orthorhombic CdO₂Sn (Cmc2₁, #36), using the SnGeO₂ cell parameters
functional: rev-vdW-DF2
avg. NN distance rNN: 2.180 Å
Cd-site bond length averaged over the 2 nearest neighbours: 2.389 Å

monoclinic As₃Sb (Pm, #6), P = 1 GPa
functional: LDA
lowest optical-branch frequency at the BZ center (negative for an imaginary mode): 64.50 cm-1

orthorhombic F₂N₂PbSi (Cmmm, #65)
functional: PBE+D3(BJ)
crystallographic density Dx: 6.847 g/cm^3
avg. NN distance rNN: 1.907 Å
c-axis lattice parameter: 3.008 Å

trigonal CMoNTa (P3m1, #156)
functional: PBEsol
lattice parameter along the a axis: 2.907 Å
c-axis lattice parameter: 5.750 Å
crystallographic density Dx: 11.95 g/cm^3
avg. NN distance rNN: 2.186 Å